Computed values

At the RPBE level, C solute at the Σ13 (510)/[001] symmetrical tilt grain boundary of bcc Mo (areal solute density 1/0.76 nm⁻²) (remark: the same calculation in r2SCAN missed its lab check) shows a solute trapping energy at the most stable trap site relative to an interstitial site in bulk Mo, negative if trapped of -2.36 eV.